First-principles data

Formula & Case & Method & Remark & Result \\
\hline
gaseous Ni(CO)3(PH3) & name: tricarbonyl(phosphine)nickel & ωB97X-D3(BJ) & - & Ni(center)–C(ligand) distance 1.818 Å; Ni–P interatomic distance 2.207 Å; C–Ni–C interatomic angle 112 °; C–Ni–P interatomic angle 107 ° \\
gaseous Ni(CO)3(PF3)⁻ & doublet, anion of: tricarbonyl(trifluorophosphine)nickel & ωB97X-D3(BJ) & - & Ni(center)–C(ligand) distance 1.794 Å; Ni–P interatomic distance 2.271 Å; C–Ni–C interatomic angle 115 °; smallest ∠(C–Ni–P) 102 °; maximum bond angle θ(C-Ni-P) 106 ° \\
transition state of the gas-phase ligand exchange NiCp2 + AlH3 → NiHCp + AlH2Cp & triplet channel, reaction step 1 of 2 & ωB97X-D3(BJ) & - & length of the Ni–C bond that is cleaved in the reaction 2.12 Å; bond order (Mayer) of the Ni–C bond broken on going from reactants to products 1.33; length of the Al–H bond that is cleaved in the reaction 1.60 Å; bond order (Mayer) of the Al–H bond broken on going from reactants to products 0.87; Ni–H separation for the bond created by the reaction 2.53 Å; Mayer bond order of the Ni–H bond formed in the reaction 0.08 \\
gas-phase ligand exchange Ni(CH2CHCH2)Cp + Al(CH3)3 → Ni(CH3)Cp + Al(CH2CHCH2)(CH3)2 & - & ωB97X-D3(BJ) & - & length of the newly formed Ni–C bond in the first product 1.95 Å; MBO of the newly formed Ni–C bond in product 1 1.05; Hirshfeld stockholder charge on the first product's nickel atom 0.28 e; length of the newly formed Al–C bond in the second product 2.00 Å; Mayer bond order between the newly bonded Al and C atoms in the second product 1.48; Hirshfeld atomic charge of Al in the second reaction product 0.49 e \\
gaseous Ni(CO)3(N2) & name: tricarbonyl(dinitrogen)nickel & ωB97X-D3(BJ) & - & Ni(center)–C(ligand) distance 1.821 Å; Ni(center)–N(ligand) distance 1.992 Å; C–Ni–C interatomic angle 112 °; C–Ni–N interatomic angle 107 ° \\
gas-phase protolysis Ni(CH2CHCH2)Cp + HI → NiCpI + CH3CHCH2 & - & ωB97X-D3(BJ) & - & Ni–C bond distance (reacting bond, first reactant) 1.94 Å; Mayer bond index for the Ni-C bond that reacts in the first reactant 1.96; Hirshfeld partial charge on the Ni atom of the first reactant 0.10 e; R_H–I (reacting bond in reactant 2) 1.61 Å; H–I Mayer bond order in the second reactant (reacting bond) 0.99 \\
transition state of the gas-phase ligand exchange Ni(CH2CHCH2)Cp + SiH2Cl2 → NiCpCl + SiH2ClCH2CHCH2 & reaction path with spin multiplicity 3 & ωB97X-D3(BJ) & - & d(Ni–C) of the breaking bond 2.05 Å; Ni–C Mayer BO (bond being broken) 0.89; d(Si–Cl) of the breaking bond 2.07 Å; Si–Cl Mayer BO (bond being broken) 1.07; length of the developing nickel–chlorine bond 2.96 Å; Mayer's bond order for the nascent nickel-chlorine bond 0.11 \\
transition state of the gas-phase protolysis Ni(CH2CHCH2)Cp + HCOOH → Ni(HCOO)Cp + CH3CHCH2 & singlet reaction channel & ωB97X-D3(BJ) & spin-contaminated & d(Ni–C) of the breaking bond 2.01 Å; Ni–C Mayer BO (bond being broken) 0.99; d(H–O) of the breaking bond 1.17 Å; H–O Mayer BO (bond being broken) 0.52; length of the developing nickel–oxygen bond 1.97 Å; Mayer's bond order for the nascent nickel-oxygen bond 0.44 \\
gaseous Ni(C2H4)⁺ & doublet, cation of: (ethylene)nickel & ωB97X-D3(BJ) & - & Ni(center)–C(ligand) distance 2.108 Å \\
reactant complex of the gas-phase ligand exchange Ni(CH2CHCH2)Cp + AlCl3 → Ni(CH2CHCH2)Cl + AlCpCl2 & singlet state & ωB97X-D3(BJ) & spin-contaminated & length of the Ni–C bond that is cleaved in the reaction 2.06 Å; bond order (Mayer) of the Ni–C bond broken on going from reactants to products 2.08; length of the Al–Cl bond that is cleaved in the reaction 2.25 Å; bond order (Mayer) of the Al–Cl bond broken on going from reactants to products 0.69; Ni–Cl separation for the bond created by the reaction 2.25 Å; Mayer bond order of the Ni–Cl bond formed in the reaction 0.59 \\
product complex of the gas-phase protolysis NiCp2 + CH3OH → Ni(CH3O)Cp + CpH & multiplicity = 3 & ωB97X-D3(BJ) & - & length of the Ni–C bond that is cleaved in the reaction 2.51 Å; bond order (Mayer) of the Ni–C bond broken on going from reactants to products 0.38; length of the H–O bond that is cleaved in the reaction 5.04 Å; bond order (Mayer) of the H–O bond broken on going from reactants to products 0.00; Ni–O separation for the bond created by the reaction 1.81 Å; Mayer bond order of the Ni–O bond formed in the reaction 0.89 \\
prereaction complex for the ligand exchange Ni(CH2CHCH2)2(g) + AlCl3(g) → Ni(CH2CHCH2)Cl(g) + Al(CH2CHCH2)Cl2(g) & singlet state & ωB97X-D3(BJ) & - & length of the Ni–C bond that is cleaved in the reaction 2.04 Å; bond order (Mayer) of the Ni–C bond broken on going from reactants to products 1.49; length of the Al–Cl bond that is cleaved in the reaction 2.16 Å; bond order (Mayer) of the Al–Cl bond broken on going from reactants to products 0.94; Ni–Cl separation for the bond created by the reaction 2.62 Å; Mayer bond order of the Ni–Cl bond formed in the reaction 0.24 \\
the transition state of the gas-phase protolysis NiCp2 + CH3OH → Ni(CH3O)Cp + CpH & triplet path & ωB97X-D3(BJ) & - & d(Ni–C) of the breaking bond 2.34 Å; Ni–C Mayer BO (bond being broken) 0.63; d(H–O) of the breaking bond 1.39 Å; H–O Mayer BO (bond being broken) 0.26; length of the developing nickel–oxygen bond 1.90 Å; Mayer's bond order for the nascent nickel-oxygen bond 0.60 \\
an intermediate of the gas-phase ligand exchange Ni(CH2CHCH2)Cp + AlI3 → NiCpI + Al(CH2CHCH2)I2 & singlet, with both the old and the new bonds & ωB97X-D3(BJ) & - & length of the Ni–C bond that is cleaved in the reaction 2.05 Å; bond order (Mayer) of the Ni–C bond broken on going from reactants to products 1.11; length of the Al–I bond that is cleaved in the reaction 2.60 Å; bond order (Mayer) of the Al–I bond broken on going from reactants to products 0.66; Ni–I separation for the bond created by the reaction 2.50 Å; Mayer bond order of the Ni–I bond formed in the reaction 0.74 \\